First-principles data

1. K2NiF4-type distrontium ruthenate, nitrogen replacing oxygen (next to 1 Ru), substitution level 1/20: PBEsol density of states within about 0.4 eV of the Fermi level 0.520 states/eV per atom
2. Ga₂Os (Fddd), cadmium replacing gallium, substitution level 1/24: r2SCAN substitution energy 2.07 eV
3. RbSc₅Se₄Te₄ (Cm): SOGGA (remark: doubtful: it includes the strain energy of another functional's geometry) formation energy -1.41 eV per atom
4. Ba2SmCu3O6 (P4/mmm): mBEEF density of states within about 0.4 eV of the Fermi level 0.572 states/eV per atom, spin polarisation near the Fermi level 41.43 %, largest spin moment on one atom 5.078 μB
5. Rh₃Sn (Pm3̄m), (111) surface, thickness t = 9.0 Å: r2SCAN calculated band gap 0.00 eV
6. Cu₄HfZn₄ (I4/mmm): PBEsol lowest optical phonon at the zone centre (negative if imaginary) 74.69 cm⁻¹
7. FeIr₂Ni₈ (C2/m), (001) surface, thickness t = 10.9 Å: r2SCAN work function 4.55 eV
8. MgVO3 (Cmcm): HISS calculated gap between filled and empty levels 5.391 eV, largest spin moment on one atom 0.798 μB
9. Ba₂CuZn (Amm2), (010) surface, thickness t = 14.0 Å: LDA (remark: doubtful: it includes the strain energy of another functional's geometry) surface energy 0.84 J/m²
10. Al₂Sc (P6₃/mmc), (101̄0) surface, thickness t = 4.6 Å: HISS calculated band gap 0.00 eV [lab value: bulk Al2Sc (C15 (Cu2Mg type), Fd-3m): band gap = 0 eV (a metal, no gap)]
11. NiPd₂Si₄ (C2/m): HSE06 calculated band gap 0.00 eV
12. Al₂W₅ (R3̄m): r2SCAN density of states within about 0.4 eV of the Fermi level 0.670 states/eV per atom